Computed values

r2SCAN meta-GGA predicts that Fe6Ga2B(10-10) (P-62m) has a r²SCAN adsorption energy of F of -1.12 eV.
r2SCAN meta-GGA predicts that Ni3Sb(114) (I4/mmm) has a r²SCAN adsorption energy of F of -0.59 eV.
r2SCAN meta-GGA gives B11 TiCu(001) (slab: large) a r²SCAN adsorption energy of F of -1.38 eV.
r2SCAN meta-GGA gives Ni2AlP (P2_1/c) (remark: −1.63 eV and −1.82 eV on other faces) a r²SCAN adsorption energy of F of -2.23 eV.
r2SCAN meta-GGA gives Mn2FeGe(110) (F-43m) a r²SCAN adsorption energy of F of -1.55 eV.
r2SCAN meta-GGA gives TiAg(0001) (P-3m1) a r²SCAN adsorption energy of F of -0.50 eV.
r2SCAN meta-GGA predicts that Ag3Cu4O8(20-1) (P-1) (slab: large) has a r²SCAN adsorption energy of F of 0.95 eV.
r2SCAN meta-GGA predicts that Mo3Pd2(001) (I4/mmm) (slab: large) has a r²SCAN adsorption energy of F of -0.74 eV.